Simulation summary

* Cu₅NiRu₂ (space group P3m1), (112̄0) slab, thickness t = 3.9 Å: r²SCAN (remark: doubtful) work function 4.34 eV
* Cu₄Hf₃Si₂ (space group P6̄2m), neutral hafnium antisite on the copper site (12-fold site), supercell size: 27 atoms, reference: pure elements: r2SCAN+SOC (remark: doubtful: it includes the strain energy of another functional's geometry) defect formation energy 1.43 eV